Simulation summary

Within r2SCAN, interstitial O in amorphous In-Ga-Zn oxide (In:Ga:Zn = 5:1:6) (charge 0, as a peroxide ion, with O bonded to Zn at 1.97 Å, Zn at 1.99 Å, and O bonded to In at 2.15 Å, In at 2.24 Å) (remark: a learned potential made the glass) is found to have a d(O–O) of 1.482 Å, a highest harmonic frequency from a partial Hessian of the defect atoms only of 892 cm⁻¹ and a Bader charge averaged over those O atoms of -0.70 e.
interstitial O in amorphous In-Ga oxide (In:Ga = 3:1) (charge 0, as a peroxide ion, with O bonded to In at 2.12 Å, In at 2.24 Å, and O bonded to In at 2.20 Å, In at 2.28 Å) was studied in r2SCAN (remark: a learned potential made the glass), where its d(O–O) equals 1.487 Å, its highest harmonic frequency from a partial Hessian of the defect atoms only equals 876 cm⁻¹ and its Bader charge averaged over those O atoms equals -0.72 e.
interstitial O in non-crystalline InGaZnO4 (charge 0, as a peroxide ion, with O bonded to Ga at 1.98 Å, Zn at 2.23 Å, In at 2.25 Å, and O bonded to Ga at 1.97 Å, Zn at 2.43 Å) was studied in r2SCAN (remark: a learned potential made the glass), where its d(O–O) equals 1.478 Å, its highest harmonic frequency from a partial Hessian of the defect atoms only equals 904 cm⁻¹ and its Bader charge averaged over those O atoms equals -0.72 e.
self-trapped holes (a peroxide at charge +2) in amorphous In-Ga-Zn oxide (In:Ga:Zn = 3:2:1) (charge +2, as a peroxide ion, with O bonded to Zn at 2.10 Å, In at 2.18 Å, and O bonded to Zn at 2.06 Å, In at 2.17 Å, In at 2.29 Å) was studied in r2SCAN (remark: a learned potential made the glass; the holes would rather be in the valence band), where its d(O–O) equals 1.481 Å, its highest harmonic frequency from a partial Hessian of the defect atoms only equals 852 cm⁻¹ and its Bader charge averaged over those O atoms equals -0.70 e.
an interstitial O2 molecule in amorphous Ga2O3 (charge 0, as a triplet O2 molecule, with O bonded to no metal, and O bonded to no metal) was studied in r2SCAN (remark: a learned potential made the glass), where its d(O–O) equals 1.203 Å, its highest harmonic frequency from a partial Hessian of the defect atoms only equals 1595 cm⁻¹ and its Bader charge averaged over those O atoms equals -0.04 e.
interstitial O2 in a-InGaZnO with In:Ga:Zn = 10:1:1 (charge -1, as a superoxide ion, with O bonded to In at 2.39 Å, In at 2.56 Å, and O bonded to In at 2.33 Å, In at 2.48 Å) was studied in r2SCAN (remark: a learned potential made the glass), where its d(O–O) equals 1.334 Å, its highest harmonic frequency from a partial Hessian of the defect atoms only equals 1135 cm⁻¹ and its Bader charge averaged over those O atoms equals -0.43 e.
molecular O2 at an interstitial site in a-In-Ga-O (In:Ga atomic ratio 1:1) (charge 0, as a triplet O2 molecule, with O bonded to no metal, and O bonded to no metal) was studied in r2SCAN (remark: a learned potential made the glass), where its d(O–O) equals 1.214 Å, its highest harmonic frequency from a partial Hessian of the defect atoms only equals 1495 cm⁻¹ and its Bader charge averaged over those O atoms equals -0.10 e.
Within r2SCAN, self-trapped holes (peroxide, charge state +2) in amorphous In-Ga-O (In:Ga = 2:1) (charge +2, as a peroxide ion, with O bonded to In at 2.16 Å, Ga at 2.24 Å, In at 2.33 Å, and O bonded to In at 2.14 Å, In at 2.25 Å) (remark: a learned potential made the glass) is found to have a d(O–O) of 1.471 Å, a highest harmonic frequency from a partial Hessian of the defect atoms only of 901 cm⁻¹ and a Bader charge averaged over those O atoms of -0.70 e.
Within r2SCAN, interstitial O in amorphous In-Ga-Zn oxide (In:Ga:Zn = 1:4:1) (charge 0, as a peroxide ion, with O bonded to Ga at 1.92 Å, Ga at 1.95 Å, and O bonded to Zn at 2.07 Å, In at 2.25 Å) (remark: a learned potential made the glass) is found to have a d(O–O) of 1.471 Å, a highest harmonic frequency from a partial Hessian of the defect atoms only of 900 cm⁻¹ and a Bader charge averaged over those O atoms of -0.71 e.
interstitial O in amorphous In-Zn-O with an In/Zn atomic ratio of 2/1 (charge 0, as a peroxide ion, with O bonded to Zn at 1.96 Å, In at 2.20 Å, In at 2.56 Å, and O bonded to Zn at 2.03 Å, In at 2.23 Å) was studied in r2SCAN (remark: a learned potential made the glass), where its d(O–O) equals 1.491 Å, its highest harmonic frequency from a partial Hessian of the defect atoms only equals 852 cm⁻¹ and its Bader charge averaged over those O atoms equals -0.71 e.
the +2 charge state of the peroxide created when holes self-trap in amorphous 1:3:2 In-Ga-Zn oxide (charge +2, as a peroxide ion, with O bonded to Zn at 1.96 Å, Zn at 2.06 Å, In at 2.46 Å, and O bonded to Zn at 2.01 Å, In at 2.34 Å, Zn at 2.49 Å) was studied in r2SCAN (remark: a learned potential made the glass; the holes would rather be in the valence band), where its d(O–O) equals 1.512 Å, its highest harmonic frequency from a partial Hessian of the defect atoms only equals 818 cm⁻¹ and its Bader charge averaged over those O atoms equals -0.71 e.
an interstitial O2 molecule in amorphous In-Ga-Zn oxide (In:Ga:Zn = 4:1:1) (charge -1, as a superoxide ion, with O bonded to In at 2.29 Å, Zn at 2.48 Å, and O bonded to In at 2.24 Å, Zn at 2.27 Å, In at 2.50 Å) was studied in r2SCAN (remark: a learned potential made the glass), where its d(O–O) equals 1.334 Å, its highest harmonic frequency from a partial Hessian of the defect atoms only equals 1120 cm⁻¹ and its Bader charge averaged over those O atoms equals -0.42 e.
an interstitial O2 molecule in amorphous Ga-Zn oxide (Ga:Zn = 1:1) (charge -2, as a peroxide ion, with O bonded to Zn at 1.96 Å, Ga at 2.01 Å, and O bonded to Ga at 1.98 Å, Zn at 2.18 Å) was studied in r2SCAN (remark: a learned potential made the glass), where its d(O–O) equals 1.482 Å, its highest harmonic frequency from a partial Hessian of the defect atoms only equals 856 cm⁻¹ and its Bader charge averaged over those O atoms equals -0.73 e.
Within r2SCAN, self-trapped holes (a peroxide at charge +2) in amorphous In-Ga-Zn oxide (In:Ga:Zn = 2:3:1) (charge +2, as a peroxide ion, with O bonded to Ga at 1.94 Å, In at 2.17 Å, and O bonded to Ga at 2.07 Å, In at 2.49 Å) (remark: a learned potential made the glass) is found to have a d(O–O) of 1.475 Å, a highest harmonic frequency from a partial Hessian of the defect atoms only of 864 cm⁻¹ and a Bader charge averaged over those O atoms of -0.71 e.
O interstitial in 3:1:1 (In:Ga:Zn) amorphous In-Ga-Zn oxide (charge 0, as a peroxide ion, with O bonded to Zn at 1.96 Å, In at 2.22 Å, In at 2.26 Å, and O bonded to Ga at 2.03 Å, Zn at 2.05 Å, In at 2.59 Å) was studied in r2SCAN (remark: a learned potential made the glass), where its d(O–O) equals 1.487 Å, its highest harmonic frequency from a partial Hessian of the defect atoms only equals 851 cm⁻¹ and its Bader charge averaged over those O atoms equals -0.72 e.
interstitial O in non-crystalline In2O3 (charge 0, as a peroxide ion, with O bonded to In at 2.18 Å, In at 2.49 Å, In at 2.54 Å, and O bonded to In at 2.11 Å, In at 2.36 Å, In at 2.45 Å) was studied in r2SCAN (remark: a learned potential made the glass), where its d(O–O) equals 1.512 Å, its highest harmonic frequency from a partial Hessian of the defect atoms only equals 821 cm⁻¹ and its Bader charge averaged over those O atoms equals -0.72 e.